Simulation summary

BiBr6CsSn [P-31c, no. 163] / PET-OMAD-S+D3(BJ) (machine-learned potential) (remark: doubtful: it relaxed to a cell whose proportions differ from the given one's by over 8%) / energy of formation -1.2 eV per atom
Sn3Te5Zn2 [R-3m, no. 166] / r²SCAN / energy of formation -0.2 eV per atom